{"compound": "initially bare TiN(100), after 11.2 exchanges per nm² of N for 2 O", "system": "one impact of a neutral 25 eV Ar atom, incident along the normal, aimed at a point 0.1 Å from the highest Ti atom, on a line that passes 0.10 Å from Ti at the top and 1.69 Å from O 0.4 Å above the top, slab at 0 K, depths below the host's highest atom, negative above it", "method": "r²SCAN molecular dynamics", "remark": "one trajectory, not a mean", "slab kinetic energy at 1.2 fs [eV]": 0.00, "slab kinetic energy at 7.1 fs [eV]": 0.00, "slab kinetic energy at 13 fs [eV]": 0.00, "slab kinetic energy at 18.9 fs [eV]": 0.01, "slab kinetic energy at 26.2 fs [eV]": 0.96, "slab kinetic energy at 28.8 fs [eV]": 4.02}
{"compound": "adsorbate-free monoclinic HfO2(-111)", "system": "one impact of a neutral 50 eV Xe atom, incident along the normal, on a line that passes 0.80 Å from O 1.2 Å below the top and 1.59 Å from Hf 1.2 Å below the top, slab at 0 K, depths below the host's highest atom, negative above it", "method": "r²SCAN molecular dynamics", "remark": "one trajectory, not a mean", "slab kinetic energy at 1.3 fs [eV]": 0.00, "slab kinetic energy at 8.9 fs [eV]": 0.00, "slab kinetic energy at 16.5 fs [eV]": 0.00, "slab kinetic energy at 24.1 fs [eV]": 0.02, "slab kinetic energy at 31.8 fs [eV]": 0.45, "slab kinetic energy at 40.4 fs [eV]": 4.37}